MnFeCo<sub>2</sub>Ni<sub>2</sub>GaGe (space group P-4m2) | r²SCAN | formation energy: -0.3 eV per atom
K4(S4)(SH)2 (space group P1) | r2SCAN+rVV10 | computed least direct gap: 2.34 eV